Computed values

Crystal, Space group, Theory, Remark, Enthalpy of mixing ΔH_mix from the I-4m2 end members FePtPdCu and CrPtPdCu [meV per atom], Hill-averaged Poisson ratio, Longitudinal wave velocity of the polycrystalline aggregate [km s⁻¹], Polycrystalline transverse sound velocity [km s⁻¹], Debye temperature ΘD from the average sound velocity [K]
orthorhombic CrFePt2Pd2Cu2, "C222, No. 21", GGA-PBEsol, not the ground state, 7.308, 0.318, 4.956, 2.559, 359.8